DFT results

| Compound | Symmetry | Case | Theory | Volume [Å³/atom] |
|---|---|---|---|---|
| YPbPS | P4/mmm | +2.4% biaxial strain in the (001) plane | SevenNet-0 (machine-learned potential) | 26 |